Task: estimate the r²SCAN+rVV10 result for CuNiTe [C2/m].
Answer: interlayer spacing in the crystal 7.56 Å and shortest interatomic distance between layers 3.85 Å

Q: What does r2SCAN meta-GGA give for a random mixed crystal of V0.5Nb1.5GaC [#194]?
A: The atomic volume is 14 Å^3/atom.

Q: What does HSE06 hybrid DFT give for Ru_i diffusion in gallium nitride (wurtzite, doubly positive) (remark: At the highest saddle the closed shell isn't the lowest electronic state; If the spin changes on the way, to 2 unpaired electrons, the barrier in r2SCAN could be as low as 2.25 eV; If the spin changes on the way, to 2 unpaired electrons, the barrier in HSE06 could be as low as 2.46 eV; this method missed its lab check)?
A: The diffusion barrier in the (0 0 1) plane is 2.81 eV.

Task: estimate the r2SCAN meta-GGA result for a random mixed crystal of Mn0.5Sc0.5CoSi [#62].
Answer: formation enthalpy -0.6 eV/atom

Q: What does r²SCAN with HSE06 band edges give for a La antisite on the Cu site (La_Cu) in La3CuO2S3 [#62] (in the growth limit that most favours this defect) (remark: further charges may be stable)?
A: The formation energy with the Fermi level at midgap is 3.73 eV.

Task: estimate the r2SCAN meta-GGA result for the (0001) surface plane of Zr3Ru4Sb [#166] (a half layer of Sb termination above Ru).
Answer: specific surface energy 1.5 J/m^2

Q: What does r²SCAN+rVV10 with HSE06 band edges give for a Sn-site vacancy (V_Sn) in Mg4SnSe6 [#9] (in the growth limit that most favours this defect) (remark: further charges may be stable)?
A: The charge-state +2 formation energy (EF at the VB maximum) is -0.97 eV, the charge-state +1 formation energy (EF at the VB maximum) is -0.15 eV, the charge-state 0 formation energy (EF at the VB maximum) is 0.61 eV, the charge-state -1 formation energy (EF at the VB maximum) is 2.51 eV, the charge-state -2 formation energy (EF at the VB maximum) is 4.34 eV and the charge-state -3 formation energy (EF at the VB maximum) is 7.13 eV.

Task: estimate the PBE0 result for a Ge substitutional on Al paired with a Zn substitutional on Al (Ge_Al–Zn_Al) in alpha-alumina [#167].
Answer: metastable (2−/3−) CTL above the VBM 8.46 eV